## monoclinic CsSb<sub>3</sub>Te<sub>2</sub> in Cm, monoclinic
r2SCAN results
net moment: 0.0 μB/atom

## RbOH in Cmc21
r2SCAN results
largest coupling of a longitudinal thickness vibration: 0.4 %
largest longitudinal piezoelectric strain coefficient: 7.5 pC/N
largest longitudinal piezoelectric stress coefficient: 0.11 C/m²
largest longitudinal piezoelectric voltage coefficient: 93.0 mV m/N
hydrostatic piezoelectric coefficient: 2.9 pC/N
largest piezoelectric shear coefficient: 11.5 pC/N